Calculations on Zn₂Pr₃Ca (P4/mmm) with r2SCAN meta-GGA yield a mass density of 5.45 g cm⁻³, an E_compound − E_competing phases of 6 meV/atom and a D(EF) of 0.34 per eV per atom. With r2SCAN meta-GGA, we obtain for InCsO₂ (Pbca) a mass density of 5.50 g cm⁻³, an E_compound − E_competing phases of 3 meV/atom and a cohesive energy of the solid of 3.87 eV atom⁻¹. Calculations on Ce₂BaO₂Te₂ (I4/mmm) with r2SCAN meta-GGA yield a mass density of 6.43 g cm⁻³, an E_compound − E_competing phases of 55 meV/atom and a cohesive energy of the solid of 5.73 eV atom⁻¹. With r2SCAN meta-GGA, we obtain for Y₆Al₂CH (Fm3̄m) a mass density of 4.45 g cm⁻³, an E_compound − E_competing phases of 61 meV/atom, a cohesive energy of the solid of 4.61 eV atom⁻¹ and a D(EF) of 0.59 per eV per atom. Calculations on Pd₅BH₄ (R3̄m) with r2SCAN meta-GGA yield a mass density of 9.26 g cm⁻³, an E_compound − E_competing phases of 48 meV/atom, a cohesive energy of the solid of 3.71 eV atom⁻¹ and a D(EF) of 0.23 per eV per atom. With r2SCAN meta-GGA, we obtain for dysprosium nickel borocarbide (I4/mmm) a mass density of 8.11 g cm⁻³, an E_compound − E_competing phases of -38 meV/atom and a D(EF) of 0.53 per eV per atom. With r2SCAN meta-GGA, we obtain for rock-salt hafnium(IV) carbide a mass density of 12.66 g cm⁻³, an E_compound − E_competing phases of -79 meV/atom, a cohesive energy of the solid of 8.07 eV atom⁻¹ and a D(EF) of 0.12 per eV per atom. When it is measured, the density is 12.7 g/cm³ (ceramic, 298 K) and the cohesive energy is 8.05 eV per atom (cubic, atomization energy from thermochemical data at 298 K). Calculations on CuLaC₂ (Amm2) with DFT (PBEsol) yield a mass density of 6.70 g cm⁻³, an E_compound − E_competing phases of 167 meV/atom and a D(EF) of 0.25 per eV per atom. Calculations on CrFeO₃ (R3c) with r2SCAN+U yield a mass density of 5.22 g cm⁻³ and an E_compound − E_competing phases of 8 meV/atom. Experimentally, CrFeO3 (R-3c) has a density of 5 g/cm³. Calculations on SnZn₂SeSCl₄ (Pmm2) with r2SCAN+rVV10 yield a mass density of 3.67 g cm⁻³, an E_compound − E_competing phases of 43 meV/atom and a cohesive energy of the solid of 3.05 eV atom⁻¹. With r2SCAN+rVV10, we obtain for MgNa₂SiS₄ (I4̄2m) a mass density of 2.38 g cm⁻³, an E_compound − E_competing phases of 35 meV/atom and a cohesive energy of the solid of 3.93 eV atom⁻¹. With r2SCAN meta-GGA, we obtain for B2 nickel beryllide a mass density of 6.49 g cm⁻³, a cohesive energy of the solid of 4.68 eV atom⁻¹ and a D(EF) of 0.529 per eV per atom. In the lab, it shows a density of 6.252 g/cm³ (X-ray density).